First-principles data

Q: What does harmonic transition-state theory on RPBE//rev-vdW-DF2 give for the reaction C2H6* → C2H5* + H* on Si-terminated ZrSi2(021) (axes c < a < b) (remark: the barrier may be too low, as DFT didn't follow the whole path; the reactant is unbound in this method, so this means little)?
A: The base-10 logarithm of the forward reaction rate constant in s⁻¹ at 200 °C is -4.2, the base-10 logarithm of the forward reaction rate constant in s⁻¹ at 300 °C is -1.6 and the base-10 logarithm of the forward reaction rate constant in s⁻¹ at 400 °C is 0.2.

Task: estimate the harmonic transition-state theory on r²SCAN+rVV10//rev-vdW-DF2 result for the reaction cyclo[CH(SiH3)CHCHCHCH]* → (Cp)* + SiH3* on Co/Si-terminated CoSi(100) (remark: the same calculation in rev-vdW-DF2 missed its lab check on barriers; it probably has a faster way to split; the slab's lower magnetic state isn't used).
Answer: base-10 logarithm of the forward reaction rate constant in s⁻¹ at 200 °C 5.1, base-10 logarithm of the forward reaction rate constant in s⁻¹ at 300 °C 6.5, base-10 logarithm of the forward reaction rate constant in s⁻¹ at 400 °C 7.4, log₁₀(k_−1/s⁻¹), reverse step, per site with θ = 1 for each reacting adsorbate, T = 300 °C 3.1 and log10 of the reaction probability per gas-surface collision at 300 °C 0.0

Task: estimate the harmonic transition-state theory on rev-vdW-DF2 result for CH3C(CH)OH* → CH3C(C)OH* + H* on Ir(211) (remark: this method missed its lab check on barriers).
Answer: base-10 logarithm of the forward reaction rate constant in s⁻¹ at 200 °C 6.2, base-10 logarithm of the forward reaction rate constant in s⁻¹ at 300 °C 7.3, base-10 logarithm of the forward reaction rate constant in s⁻¹ at 400 °C 8.2 and log₁₀(k_−1/s⁻¹), reverse step, per site with θ = 1 for each reacting adsorbate, T = 300 °C 3.8

Task: estimate the harmonic transition-state theory on rev-vdW-DF2 result for the surface reaction N(CH3)3_ads → CH3N(CH2)CH3_ads + H_ads on CoAl(110), Al/Co termination (remark: this method missed its lab check on barriers).
Answer: base-10 logarithm of the forward reaction rate constant in s⁻¹ at 200 °C 7.8, base-10 logarithm of the forward reaction rate constant in s⁻¹ at 300 °C 8.6, base-10 logarithm of the forward reaction rate constant in s⁻¹ at 400 °C 9.2, log₁₀(k_−1/s⁻¹), reverse step, per site with θ = 1 for each reacting adsorbate, T = 300 °C 3.8 and log10 of the reaction probability per gas-surface collision at 300 °C -0.6

Task: estimate the harmonic transition-state theory on r²SCAN+rVV10//rev-vdW-DF2 result for cyclo[C(C(CH2)(CH3))CHCHC(CH3)CHCH]* → cyclo[C(C(CH)(CH3))CHCHC(CH3)CHCH]* + H* on Ru(0001) (remark: the same calculation in rev-vdW-DF2 missed its lab check on barriers).
Answer: base-10 logarithm of the forward reaction rate constant in s⁻¹ at 200 °C 9.4, base-10 logarithm of the forward reaction rate constant in s⁻¹ at 300 °C 10.1, base-10 logarithm of the forward reaction rate constant in s⁻¹ at 400 °C 10.5, log₁₀(k_−1/s⁻¹), reverse step, per site with θ = 1 for each reacting adsorbate, T = 300 °C 6.9 and log10 of the reaction probability per gas-surface collision at 300 °C 0.0

Q: What does harmonic transition-state theory on RPBE//rev-vdW-DF2 give for MoO(NH3)(OH)* → MoO2(NH3)* + H* on the Mo/N-terminated β-Mo2N(001) surface?
A: The base-10 logarithm of the forward reaction rate constant in s⁻¹ at 200 °C is 6.0, the base-10 logarithm of the forward reaction rate constant in s⁻¹ at 300 °C is 7.3, the base-10 logarithm of the forward reaction rate constant in s⁻¹ at 400 °C is 8.1 and the log₁₀(k_−1/s⁻¹), reverse step, per site with θ = 1 for each reacting adsorbate, T = 300 °C is 0.8.

Q: What does harmonic transition-state theory on optB88-vdW//rev-vdW-DF2 give for dissociation of adsorbed SiH2 into adsorbed SiH and an adsorbed H atom on Si-terminated MnP-type RhSi(011) (axes b < a < c) (remark: the same calculation in rev-vdW-DF2 missed its lab check on barriers; the saddle has no imaginary mode on a rigid slab)?
A: The base-10 logarithm of the forward reaction rate constant in s⁻¹ at 200 °C is 7.4, the base-10 logarithm of the forward reaction rate constant in s⁻¹ at 300 °C is 8.3, the base-10 logarithm of the forward reaction rate constant in s⁻¹ at 400 °C is 9.0 and the log₁₀(k_−1/s⁻¹), reverse step, per site with θ = 1 for each reacting adsorbate, T = 300 °C is 8.7.

Task: estimate the harmonic transition-state theory on optB88-vdW//rev-vdW-DF2 result for the reaction RhCp(CO)2* → Rh(cyclo[CCHCHCHCH])(CO)2* + H* on Rh(111) precovered with 5.1 H per nm² (1.57 nm² cell) (remark: the same calculation in rev-vdW-DF2 missed its lab check on clean surfaces' barriers; may be too fast, as any rise to the separated fragments isn't counted).
Answer: base-10 logarithm of the forward reaction rate constant in s⁻¹ at 200 °C 5.6, base-10 logarithm of the forward reaction rate constant in s⁻¹ at 300 °C 6.8, base-10 logarithm of the forward reaction rate constant in s⁻¹ at 400 °C 7.6 and log10 of the reactive sticking probability at 300 °C, assuming no blocking by the layer 0.0

Q: What does harmonic transition-state theory on r²SCAN+rVV10//rev-vdW-DF2 give for the reaction AlH(acac)* → Al(acac)* + H* on Al/Ni-terminated NiAl(110) (acac: acetylacetonate) (remark: the same calculation in rev-vdW-DF2 missed its lab check on barriers)?
A: The base-10 logarithm of the forward reaction rate constant in s⁻¹ at 200 °C is 12.2, the base-10 logarithm of the forward reaction rate constant in s⁻¹ at 300 °C is 12.4, the base-10 logarithm of the forward reaction rate constant in s⁻¹ at 400 °C is 12.5 and the log₁₀(k_−1/s⁻¹), reverse step, per site with θ = 1 for each reacting adsorbate, T = 300 °C is 11.1.

Q: What does harmonic transition-state theory on optB88-vdW//rev-vdW-DF2 give for surface decomposition of SiClCH3* to SiCH3* + Cl* on the Si termination of tetragonal-phase WSi2(112) (remark: the same calculation in rev-vdW-DF2 missed its lab check on barriers)?
A: The base-10 logarithm of the forward reaction rate constant in s⁻¹ at 200 °C is 8.9, the base-10 logarithm of the forward reaction rate constant in s⁻¹ at 300 °C is 9.5, the base-10 logarithm of the forward reaction rate constant in s⁻¹ at 400 °C is 10.0 and the log₁₀(k_−1/s⁻¹), reverse step, per site with θ = 1 for each reacting adsorbate, T = 300 °C is 7.1.

Task: estimate the harmonic transition-state theory on rev-vdW-DF2 result for the reaction H2O* + O* → 2 OH* on Si-terminated hexagonal MoSi2(10-11) (remark: this method missed its lab check on barriers).
Answer: log10 k_fwd (s⁻¹ per site, unit coverages) at 200 °C 12.2, log10 k_fwd (s⁻¹ per site, unit coverages) at 300 °C 12.2, log10 k_fwd (s⁻¹ per site, unit coverages) at 400 °C 12.2 and log₁₀(k_−1/s⁻¹), reverse step, per site with θ = 1 for each reacting adsorbate, T = 300 °C 5.2

Task: estimate the harmonic transition-state theory on optB88-vdW//rev-vdW-DF2 result for the surface reaction Rh(C2H5)(CO)2_ads → Rh(C2H4)(CO)2_ads + H_ads on RhAl(110), Al/Rh termination (remark: the same calculation in rev-vdW-DF2 missed its lab check on barriers; the barrier may be too low, as DFT didn't follow the whole path).
Answer: base-10 logarithm of the forward reaction rate constant in s⁻¹ at 200 °C 8.7, base-10 logarithm of the forward reaction rate constant in s⁻¹ at 300 °C 9.4, base-10 logarithm of the forward reaction rate constant in s⁻¹ at 400 °C 9.8 and log₁₀(k_−1/s⁻¹), reverse step, per site with θ = 1 for each reacting adsorbate, T = 300 °C 4.0

Task: estimate the harmonic transition-state theory on RPBE//rev-vdW-DF2 result for the reaction Al(N(CH3)2)(hfac)* → Al(N(CH3)2)* + hfac* on Al-terminated θ-CuAl2(001) (hfac: hexafluoroacetylacetonate) (remark: the barrier may be too low, as DFT didn't follow the whole path; the barrier may be far too high, as the path may not begin at the reactant's lowest pose).
Answer: base-10 logarithm of the forward reaction rate constant in s⁻¹ at 200 °C -1.6, base-10 logarithm of the forward reaction rate constant in s⁻¹ at 300 °C 1.0 and base-10 logarithm of the forward reaction rate constant in s⁻¹ at 400 °C 2.7

Task: estimate the harmonic transition-state theory on r²SCAN+rVV10//rev-vdW-DF2 result for MoO2Cl2(ads) → MoO2Cl(ads) + Cl(ads) on Mo(110) at a H precoverage of 5.3 nm⁻² (1.12 nm² cell) (remark: the same calculation in rev-vdW-DF2 missed its lab check on clean surfaces' barriers; it may split as it lands; may be too fast, as any rise to the separated fragments isn't counted).
Answer: base-10 logarithm of the forward reaction rate constant in s⁻¹ at 200 °C 8.3, base-10 logarithm of the forward reaction rate constant in s⁻¹ at 300 °C 9.1 and base-10 logarithm of the forward reaction rate constant in s⁻¹ at 400 °C 9.7

Q: What does harmonic transition-state theory on r²SCAN+rVV10//rev-vdW-DF2 give for the reaction Ta((CH3)3CNH)(NH)* → Ta((CH3)3CNH)N* + H* on N-terminated ε-TaN(10-11) (remark: the same calculation in rev-vdW-DF2 missed its lab check on barriers)?
A: The base-10 logarithm of the forward reaction rate constant in s⁻¹ at 200 °C is 6.3, the base-10 logarithm of the forward reaction rate constant in s⁻¹ at 300 °C is 7.5, the base-10 logarithm of the forward reaction rate constant in s⁻¹ at 400 °C is 8.4 and the log₁₀(k_−1/s⁻¹), reverse step, per site with θ = 1 for each reacting adsorbate, T = 300 °C is 0.2.

Q: What does harmonic transition-state theory on rev-vdW-DF2 give for the reaction iPr-amd* + H2O2* → HiPr-amd* + OOH* on Cu(111) (HiPr-amd: N,N'-diisopropylacetamidine, iPr-amd: N,N'-diisopropylacetamidinate) (remark: this method missed its lab check on barriers)?
A: The log10 k_fwd (s⁻¹ per site, unit coverages) at 200 °C is 10.9, the log10 k_fwd (s⁻¹ per site, unit coverages) at 300 °C is 10.8, the log10 k_fwd (s⁻¹ per site, unit coverages) at 400 °C is 10.8 and the log₁₀(k_−1/s⁻¹), reverse step, per site with θ = 1 for each reacting adsorbate, T = 300 °C is 9.5.

Task: estimate the harmonic transition-state theory on RPBE//rev-vdW-DF2 result for the elementary step Co(CH2CHCH2)(CO)3(ads) + H(ads) → Co(CO)3(ads) + CH3CHCH2(ads) on the Si-terminated (111) surface of CoSi2 (remark: an adsorbed state has a lower form, perhaps behind a barrier; the path may rise further; a lower path, on which other bonds change too, may exist; only an estimate, as no saddle converged).
Answer: log10 k_fwd (s⁻¹ per site, unit coverages) at 200 °C 0.1, log10 k_fwd (s⁻¹ per site, unit coverages) at 300 °C 2.3 and log10 k_fwd (s⁻¹ per site, unit coverages) at 400 °C 3.8

Q: What does harmonic transition-state theory on RPBE//rev-vdW-DF2 give for the reaction Ti(cyclo[CCHCHCHCHCH])(C6H6)* → Ti(C6H6)* + cyclo[CCHCHCHCHCH]* on Si-terminated C49-TiSi2(021) (axes a < c < b)?
A: The base-10 logarithm of the forward reaction rate constant in s⁻¹ at 200 °C is 10.3, the base-10 logarithm of the forward reaction rate constant in s⁻¹ at 300 °C is 10.9, the base-10 logarithm of the forward reaction rate constant in s⁻¹ at 400 °C is 11.3 and the log₁₀(k_−1/s⁻¹), reverse step, per site with θ = 1 for each reacting adsorbate, T = 300 °C is -0.4.

Task: estimate the harmonic transition-state theory on optB88-vdW//rev-vdW-DF2 result for CH3NH* → CH2NH* + H* on the Al-terminated RuAl(100) surface (remark: the same calculation in rev-vdW-DF2 missed its lab check on barriers).
Answer: base-10 logarithm of the forward reaction rate constant in s⁻¹ at 200 °C 0.5, base-10 logarithm of the forward reaction rate constant in s⁻¹ at 300 °C 2.7, base-10 logarithm of the forward reaction rate constant in s⁻¹ at 400 °C 4.2 and log₁₀(k_−1/s⁻¹), reverse step, per site with θ = 1 for each reacting adsorbate, T = 300 °C 6.4

Task: estimate the harmonic transition-state theory on rev-vdW-DF2 result for the reaction Ta(C2H5)F4* → TaF4* + C2H5* on Al-terminated Al3Ta(110) (remark: this method missed its lab check on barriers; the saddle has no imaginary mode on a rigid slab; the saddle is mainly another motion than the bond's breaking).
Answer: base-10 logarithm of the forward reaction rate constant in s⁻¹ at 200 °C 8.7, base-10 logarithm of the forward reaction rate constant in s⁻¹ at 300 °C 9.4, base-10 logarithm of the forward reaction rate constant in s⁻¹ at 400 °C 10.0 and log₁₀(k_−1/s⁻¹), reverse step, per site with θ = 1 for each reacting adsorbate, T = 300 °C 7.1

Q: What does harmonic transition-state theory on RPBE//rev-vdW-DF2 give for the reaction Ni(EtCp)* → Ni(cyclo[C(CHCH3)CHCHCHCH])* + H* on Ni/Si-terminated NiSi(111) (remark: the barrier may be too low, as DFT didn't follow the whole path)?
A: The base-10 logarithm of the forward reaction rate constant in s⁻¹ at 200 °C is 6.4, the base-10 logarithm of the forward reaction rate constant in s⁻¹ at 300 °C is 7.5, the base-10 logarithm of the forward reaction rate constant in s⁻¹ at 400 °C is 8.3 and the log₁₀(k_−1/s⁻¹), reverse step, per site with θ = 1 for each reacting adsorbate, T = 300 °C is 3.2.

Task: estimate the harmonic transition-state theory on rev-vdW-DF2 result for the surface reaction SiClOCH(CH2N(CH3)2)(CH3)(ads) → dmap(ads) + SiCl(ads) on NiSi2(111) (Si termination) (dmap: 1-dimethylamino-2-propoxide) (remark: this method missed its lab check on barriers).
Answer: base-10 logarithm of the forward reaction rate constant in s⁻¹ at 200 °C 10.9, base-10 logarithm of the forward reaction rate constant in s⁻¹ at 300 °C 11.3, base-10 logarithm of the forward reaction rate constant in s⁻¹ at 400 °C 11.5 and log₁₀(k_−1/s⁻¹), reverse step, per site with θ = 1 for each reacting adsorbate, T = 300 °C 8.7

Q: What does harmonic transition-state theory on optB88-vdW//rev-vdW-DF2 give for SiH3SiH2* → SiH3* + SiH2* on the Si-terminated TiSi(210) surface (b < c < a) (remark: the same calculation in rev-vdW-DF2 missed its lab check on barriers)?
A: The base-10 logarithm of the forward reaction rate constant in s⁻¹ at 200 °C is 4.2, the base-10 logarithm of the forward reaction rate constant in s⁻¹ at 300 °C is 5.8, the base-10 logarithm of the forward reaction rate constant in s⁻¹ at 400 °C is 6.9 and the log₁₀(k_−1/s⁻¹), reverse step, per site with θ = 1 for each reacting adsorbate, T = 300 °C is 8.0.

Task: estimate the harmonic transition-state theory on rev-vdW-DF2 result for dissociation of adsorbed CH2CHC into adsorbed CHCHC and an adsorbed H atom on Ni-terminated δ-Ni2Si(100) (axes b < a < c) (remark: this method missed its lab check on barriers).
Answer: base-10 logarithm of the forward reaction rate constant in s⁻¹ at 200 °C 4.4, base-10 logarithm of the forward reaction rate constant in s⁻¹ at 300 °C 5.9, base-10 logarithm of the forward reaction rate constant in s⁻¹ at 400 °C 6.9 and log₁₀(k_−1/s⁻¹), reverse step, per site with θ = 1 for each reacting adsorbate, T = 300 °C 5.8